Simulation summary

According to HSE06, zirconium at the hafnium position neighboring lanthanum at the hafnium position in monoclinic HfO2 in P21/c, no. 14 (charge +1, spin 1, about C1 symmetry, nucleus: O with 1 Zr at 2.05 Å, 1 Hf at 2.22 Å, 1 O at 2.29 Å and 1 La at 2.34 Å, with the most spin) has an isotropic hyperfine interaction with the oxygen-17 nucleus of -32.0 MHz, an electron–nuclear dipolar coupling constant T for ¹⁷O (A∥ = A_iso + 2T) of -39.7 MHz, an eQV_zz/h at the ¹⁷O nucleus of -8.82 MHz, a η_Q of 0.09, an atomic spin population (Voronoi partitioning) of 0.505 electrons and a s-orbital spin population in the atom's PAW sphere of 0.011 electrons. At the r2SCAN on HSE06 geometries level, Ta on Al's site in alpha-Al2O3 in R-3c (charge +1, spin 1/2, about C1 symmetry, nucleus: O with 3 Al at 1.86 to 2.04 Å and 1 Ta at 2.09 Å, 2.09 Å from the atom with the most spin) (remark: in a test radical the isotropic part was over 25% off the all-electron value) shows an isotropic hyperfine interaction with the oxygen-17 nucleus of -9.38 MHz and an electron–nuclear dipolar coupling constant T for ¹⁷O (A∥ = A_iso + 2T) of -4.84 MHz.